crystal & symmetry & case & theory & remark & result & experiment \\
\hline
ordered PbS$_{0.25}$Te$_{0.75}$ & No. 12 & under uniaxial strain of -0.75% in the [010] direction & r²SCAN & - & mean atomic volume 32.5 Å³/atom & - \\
TiRuV$_2$N$_4$ & P3m1, no. 156 & - & TPSS & - & formation energy per atom -0.71 eV atom⁻¹ & - \\
Al$_7$P$_2$AsSb$_4$ & No. 160 & - & r²SCAN & - & electron band mass 0.17 mₑ & - \\
GaIrBe$_4$ & No. 216 & - & r²SCAN & - & lowest ω$_{opt}$(Γ) (< 0 if imaginary) 182.4 cm-1; mean phonon thermal conductivity κ$_{ph}$ at a temperature of 300 K 22.43 W m-1 K-1; average κ$_L$ at 300 K (isotopically pure) 22.67 W m-1 K-1 & - \\
KGeSb & P3m1 & - & r²SCAN & - & mean atomic volume 31.9 Å³/atom & - \\
ZnCdMg$_2$Te$_2$Se$_2$ & No. 25 & - & vdW-DF3-opt1 & - & mean atomic volume 28.9 Å³/atom & - \\
Mg2LaCu2 & I4/mmm & - & GGA-PBEsol & - & ρλ along the c-axis 10.31 10⁻¹⁶ Ω m² & - \\
AlIrHfBa & No. 216 & - & SCAN & - & formation energy per atom 0.04 eV atom⁻¹ & - \\
YPd6Sb & P4/mmm & - & WC & - & N(E) within ~0.2 eV of E$_F$ 0.389 states/eV per atom & - \\
Fe (iron) & No. 225 & - & GW (G₀W₀@PBEsol) & doubtful & N(E) within ~0.4 eV of E$_F$ 1.739 states/eV per atom & - \\
Pb2InNbO6 & Fm-3m & - & HISS & - & mean atomic volume 13.5 Å³/atom & - \\
PdKCsCl$_4$ & No. 47 & (001) plane strained biaxially by +3% & r²SCAN & without LO-TO splitting & highest Γ-point phonon frequency 316 cm-1 & - \\
W$_4$TaTi & No. 65 & - & HSE & without LO-TO splitting & highest Γ-point phonon frequency 268 cm-1 & - \\
Mo$_2$TiTaP$_4$ & No. 25 & - & PET-OMAD-S (machine-learned potential) & - & formation energy per atom -0.96 eV atom⁻¹ & - \\
rock salt sodium fluoride & - & under biaxial strain of +3% in the (111) plane, other dimensions fixed & r²SCAN & - & calculated band gap 6.98 eV & unstrained NaF (Fm-3m): band gap 11.5 eV (approximate) \\
AlGa$_2$B$_2$As$_5$ & No. 8 & - & r²SCAN & without LO-TO splitting & highest Γ-point phonon frequency 602 cm-1 & - \\